r²SCAN+rVV10 gives initially bare MgO(100) after substitution of 0.7 O/nm² by S (A = 1.41 nm² per surface cell) (remark: from a provisional projection) a mean S-Mg ICOHP (added S bonded to 4 Mg) of -1.58 eV and a mean S-Mg bond order ICOBI (added S bonded to 4 Mg) of 0.22.